DFT results

Q: What does r2SCAN+rVV10 give for orthorhombic antipolar Hf$_{0.5}$Zr$_{0.5}$O$_2$ (space group No. 61, Pbca) containing barium on 3.12% of its cation sites and charge-balancing oxygen vacancies on 1.56% of its O sites (ε$_{xx}$ = ε$_{yy}$ = +2% referred to the polar phase's (111) plane, this phase's own lowest-energy orientation, one SQS realization, Zr$_{16}$Hf$_{15}$BaO$_{63}$)?
A: The effective coordination number (ECN) of Ba is 7.5, the d$_{mean}$(Ba), bond length is 2.640 Å, the effective coordination number (ECN) of Hf is 6.6, the d$_{mean}$(Hf), bond length is 2.141 Å, the effective coordination number (ECN) of Zr is 6.6 and the d$_{mean}$(Zr), bond length is 2.159 Å.